With r2SCAN, we obtain for polar orthorhombic (Pca21) Hf0.5Zr0.5O2 with Ge on 6.25% of the cation sites (clamped to the polar phase's (111) plane at -1% biaxial strain, in its own lowest orientation, one quasi-random Hf15Zr15Ge2O64 cell) (remark: not checked against measurements) an energy relative to the polar orthorhombic Pca2_1 film of 0.0 meV per formula unit.
With HSE06 on r2SCAN+rVV10 geometries, we obtain for orthorhombic antipolar HfO2 (space group No. 61, Pbca) containing silicon on 6.25% of its cation sites (epitaxial constraint: polar phase (001), biaxial strain +1%, orientation of lowest energy for this phase, 1 SQS, Hf30Si2O64) (remark: not checked against measurements; the polar phase is strongly distorted) an energy relative to the polar orthorhombic Pca2_1 film of 43.9 meV per formula unit.
With LDA, we obtain for Mg-doped, O-deficient tetragonal HfO2 (P42/nmc) with Mg on 3.12% of cation sites and compensating vacancies on 1.56% of O sites (epitaxial constraint: polar phase (111), biaxial strain +3%, orientation of lowest energy for this phase, 1 SQS, Hf31MgO63) (remark: the same calculation in r2SCAN+rVV10 missed its lab check; the tetragonal cell is distorted, and is tetragonal only on average) an energy relative to the polar orthorhombic Pca2_1 film of 1.6 meV per formula unit.
Calculations on Al-doped, O-deficient tetragonal HfO2 (P42/nmc) with Al on 6.25% of cation sites and compensating vacancies on 1.56% of O sites (epitaxial constraint: polar phase (001), biaxial strain +1%, orientation of lowest energy for this phase, 1 SQS, Hf30Al2O63) with r2SCAN (remark: the same calculation in r2SCAN+rVV10 missed its lab check; the tetragonal cell is distorted, and is tetragonal only on average) yield an energy relative to the polar orthorhombic Pca2_1 film of 22.6 meV per formula unit.
Calculations on orthorhombic antipolar HfO2 (space group No. 61, Pbca) containing cerium on 6.25% of its cation sites (epitaxial constraint: polar phase (111), biaxial strain +3%, orientation of lowest energy for this phase, 1 SQS, Hf30Ce2O64) with HSE06 on r2SCAN+rVV10 geometries (remark: not checked against measurements) yield an energy relative to the polar orthorhombic Pca2_1 film of 4.1 meV per formula unit.
Calculations on monoclinic (P21/c) Hf0.5Zr0.5O2 with Mg on 3.12% of the cation sites and compensating vacancies on 1.56% of the O sites (clamped to the polar phase's (111) plane at +3% biaxial strain, in its own lowest orientation, one quasi-random Zr16Hf15MgO63 cell) with r2SCAN+rVV10 (remark: not checked against measurements) yield an energy relative to the polar orthorhombic Pca2_1 film of -45.8 meV per formula unit.
Calculations on monoclinic (P21/c) Hf0.5Zr0.5O2 with Sc on 6.25% of the cation sites and compensating vacancies on 1.56% of the O sites (clamped to the polar phase's (001) plane at +3% biaxial strain, in its own lowest orientation, one quasi-random Hf15Zr15Sc2O63 cell) with r2SCAN+rVV10 (remark: not checked against measurements) yield an energy relative to the polar orthorhombic Pca2_1 film of -104.3 meV per formula unit.
With HSE06 on r2SCAN+rVV10 geometries, we obtain for Ca-substituted polar orthorhombic HfO2 with Ca on 3.12% of cation sites and 1.56% of the O sites vacant to compensate it (epitaxial constraint: polar phase (001), biaxial strain +2%, orientation of lowest energy for this phase, 1 SQS, Hf31CaO63) (remark: not checked against measurements) an energy relative to the polar orthorhombic Pca2_1 film of -12.1 meV per formula unit.
With PBEsol, we obtain for tetragonal (P42/nmc) Hf0.5Zr0.5O2 with Y on 6.25% of the cation sites and compensating vacancies on 1.56% of the O sites (clamped to the polar phase's (111) plane at -1% biaxial strain, in its own lowest orientation, one quasi-random Hf15Zr15Y2O63 cell) (remark: the same calculation in r2SCAN+rVV10 missed its lab check) an energy relative to the polar orthorhombic Pca2_1 film of 13.3 meV per formula unit.
With HSE06 on r2SCAN+rVV10 geometries, we obtain for polar orthorhombic (Pca21) Hf0.5Zr0.5O2 with Ti on 6.25% of the cation sites (epitaxial constraint: polar phase (111), biaxial strain +2%, orientation of lowest energy for this phase, 1 SQS, Hf15Zr15Ti2O64) (remark: not checked against measurements) an energy relative to the polar orthorhombic Pca2_1 film of 0.0 meV per formula unit.
With PBEsol, we obtain for orthorhombic antipolar Hf0.5Zr0.5O2 (space group No. 61, Pbca) containing cerium on 6.25% of its cation sites (epitaxial constraint: polar phase (111), biaxial strain -2%, orientation of lowest energy for this phase, 1 SQS, Hf15Zr15Ce2O64) (remark: not checked against measurements) an energy relative to the polar orthorhombic Pca2_1 film of -10.8 meV per formula unit.
With HSE06 on r2SCAN+rVV10 geometries, we obtain for ZrO2 with the monoclinic P21/c structure, Mg acceptors on 3.12% of the cation sublattice, O-site vacancies (1.56%) providing charge compensation (epitaxial constraint: polar phase (001), biaxial strain -1%, orientation of lowest energy for this phase, 1 SQS, Zr31MgO63) (remark: not checked against measurements) an energy relative to the polar orthorhombic Pca2_1 film of -48.8 meV per formula unit.
Calculations on Ba-substituted polar orthorhombic HfO2 with Ba on 3.12% of cation sites and 1.56% of the O sites vacant to compensate it (epitaxial constraint: polar phase (001), biaxial strain +3%, orientation of lowest energy for this phase, 1 SQS, Hf31BaO63) with HSE06 on r2SCAN+rVV10 geometries (remark: not checked against measurements) yield an energy relative to the polar orthorhombic Pca2_1 film of -23.2 meV per formula unit.
With r2SCAN+rVV10, we obtain for La-substituted polar orthorhombic Hf0.5Zr0.5O2 with La on 6.25% of cation sites and 1.56% of the O sites vacant to compensate it (epitaxial constraint: polar phase (001), biaxial strain 0%, orientation of lowest energy for this phase, 1 SQS, Hf15Zr15La2O63) (remark: not checked against measurements) an energy relative to the polar orthorhombic Pca2_1 film of 0.0 meV per formula unit.
With PBEsol, we obtain for antipolar o-ZrO2 (Pbca) with 6.25% Sc cation substitution compensated by 1.56% vacancies on the O sublattice (epitaxial constraint: polar phase (001), biaxial strain -2%, orientation of lowest energy for this phase, 1 SQS, Zr30Sc2O63) (remark: not checked against measurements) an energy relative to the polar orthorhombic Pca2_1 film of -37.6 meV per formula unit.
With PBEsol, we obtain for Ge-substituted ZrO2 with the tetragonal P42/nmc structure and an Ge cation fraction of 6.25% (epitaxial constraint: polar phase (111), biaxial strain +1%, orientation of lowest energy for this phase, 1 SQS, Zr30Ge2O64) (remark: the same calculation in r2SCAN+rVV10 missed its lab check) an energy relative to the polar orthorhombic Pca2_1 film of -11.2 meV per formula unit.
Calculations on antipolar orthorhombic (Pbca) Hf0.5Zr0.5O2 with Al on 6.25% of the cation sites and compensating vacancies on 1.56% of the O sites (clamped to the polar phase's (111) plane at -2% biaxial strain, in its own lowest orientation, one quasi-random Hf15Zr15Al2O63 cell) with r2SCAN+rVV10 (remark: not checked against measurements; the polar phase is strongly distorted) yield an energy relative to the polar orthorhombic Pca2_1 film of 6.4 meV per formula unit.
With PBEsol, we obtain for o-HfO2 (Pca2₁, polar) (epitaxially strained to the (011) plane of the polar phase at -2% biaxial strain, in its own lowest-energy orientation) (remark: not checked against measurements) an energy relative to the polar orthorhombic Pca2_1 film of 0.0 meV per formula unit.
With r2SCAN+rVV10, we obtain for Hf0.5Zr0.5O2 with the tetragonal P42/nmc structure (epitaxial constraint: polar phase (001), biaxial strain -3%, orientation of lowest energy for this phase, 1 SQS, Hf16Zr16O64) (remark: this method missed its lab check) an energy relative to the polar orthorhombic Pca2_1 film of 16.8 meV per formula unit.
With r2SCAN+rVV10, we obtain for Ca-substituted polar orthorhombic Hf0.5Zr0.5O2 with Ca on 3.12% of cation sites and 1.56% of the O sites vacant to compensate it (epitaxial constraint: polar phase (111), biaxial strain -1%, orientation of lowest energy for this phase, 1 SQS, Zr16Hf15CaO63) (remark: not checked against measurements) an energy relative to the polar orthorhombic Pca2_1 film of 0.0 meV per formula unit.
Calculations on ZrO2 with the monoclinic P21/c structure, Sr acceptors on 3.12% of the cation sublattice, O-site vacancies (1.56%) providing charge compensation (epitaxial constraint: polar phase (111), biaxial strain +2%, orientation of lowest energy for this phase, 1 SQS, Zr31SrO63) with LDA (remark: not checked against measurements) yield an energy relative to the polar orthorhombic Pca2_1 film of -7.5 meV per formula unit.
Calculations on antipolar orthorhombic (Pbca) ZrO2 (clamped to the polar phase's (001) plane at +3% biaxial strain, in its own lowest orientation) with PBEsol (remark: not checked against measurements) yield an energy relative to the polar orthorhombic Pca2_1 film of -20.0 meV per formula unit.
With r2SCAN, we obtain for tetragonal (P42/nmc) ZrO2 with Ba on 3.12% of the cation sites and compensating vacancies on 1.56% of the O sites (clamped to the polar phase's (001) plane at 0% biaxial strain, in its own lowest orientation, one quasi-random Zr31BaO63 cell) (remark: the same calculation in r2SCAN+rVV10 missed its lab check; the tetragonal cell has distorted in this method) an energy relative to the polar orthorhombic Pca2_1 film of 32.4 meV per formula unit.
Calculations on polar orthorhombic (Pca21) ZrO2 with Ce on 6.25% of the cation sites (clamped to the polar phase's (111) plane at +3% biaxial strain, in its own lowest orientation, one quasi-random Zr30Ce2O64 cell) with r2SCAN (remark: not checked against measurements) yield an energy relative to the polar orthorhombic Pca2_1 film of 0.0 meV per formula unit.
Calculations on Sr-substituted polar orthorhombic HfO2 with Sr on 3.12% of cation sites and 1.56% of the O sites vacant to compensate it (epitaxial constraint: polar phase (001), biaxial strain +3%, orientation of lowest energy for this phase, 1 SQS, Hf31SrO63) with LDA (remark: not checked against measurements) yield an energy relative to the polar orthorhombic Pca2_1 film of -25.9 meV per formula unit.
Calculations on antipolar o-ZrO2 (Pbca) with 3.12% Ca cation substitution compensated by 1.56% vacancies on the O sublattice (epitaxial constraint: polar phase (001), biaxial strain -2%, orientation of lowest energy for this phase, 1 SQS, Zr31CaO63) with r2SCAN (remark: not checked against measurements) yield an energy relative to the polar orthorhombic Pca2_1 film of -38.3 meV per formula unit.
Calculations on antipolar o-Hf0.5Zr0.5O2 (Pbca) with 6.25% Gd cation substitution compensated by 1.56% vacancies on the O sublattice (epitaxial constraint: polar phase (111), biaxial strain +3%, orientation of lowest energy for this phase, 1 SQS, Hf15Zr15Gd2O63) with r2SCAN (remark: not checked against measurements) yield an energy relative to the polar orthorhombic Pca2_1 film of -8.9 meV per formula unit.
Calculations on Ga-doped, O-deficient tetragonal Hf0.5Zr0.5O2 (P42/nmc) with Ga on 6.25% of cation sites and compensating vacancies on 1.56% of O sites (epitaxial constraint: polar phase (111), biaxial strain 0%, orientation of lowest energy for this phase, 1 SQS, Hf15Zr15Ga2O63) with PBEsol (remark: the same calculation in r2SCAN+rVV10 missed its lab check; the tetragonal cell is distorted, and is tetragonal only on average) yield an energy relative to the polar orthorhombic Pca2_1 film of 13.7 meV per formula unit.
With PBEsol, we obtain for monoclinic (P21/c) ZrO2 with Y on 6.25% of the cation sites and Ta on 6.25% of the cation sites (clamped to the polar phase's (001) plane at 0% biaxial strain, in its own lowest orientation, one quasi-random Zr28Y2Ta2O64 cell) (remark: not checked against measurements) an energy relative to the polar orthorhombic Pca2_1 film of -41.8 meV per formula unit.
With PBEsol, we obtain for ZrO2 with the monoclinic P21/c structure, Al acceptors on 6.25% of the cation sublattice, O-site vacancies (1.56%) providing charge compensation (epitaxial constraint: polar phase (111), biaxial strain +2%, orientation of lowest energy for this phase, 1 SQS, Zr30Al2O63) (remark: not checked against measurements; the polar phase is strongly distorted) an energy relative to the polar orthorhombic Pca2_1 film of 3.8 meV per formula unit.
Calculations on polar orthorhombic (Pca21) ZrO2 with Y on 6.25% of the cation sites and Nb on 6.25% of the cation sites (clamped to the polar phase's (001) plane at -2% biaxial strain, in its own lowest orientation, one quasi-random Zr28Y2Nb2O64 cell) with r2SCAN+rVV10 (remark: not checked against measurements) yield an energy relative to the polar orthorhombic Pca2_1 film of -22.5 meV per formula unit.
With LDA, we obtain for Si-substituted Hf0.5Zr0.5O2 with the tetragonal P42/nmc structure and an Si cation fraction of 6.25% (epitaxial constraint: polar phase (001), biaxial strain -2%, orientation of lowest energy for this phase, 1 SQS, Hf15Zr15Si2O64) (remark: the same calculation in r2SCAN+rVV10 missed its lab check; the tetragonal cell is distorted, and is tetragonal only on average) an energy relative to the polar orthorhombic Pca2_1 film of -40.9 meV per formula unit.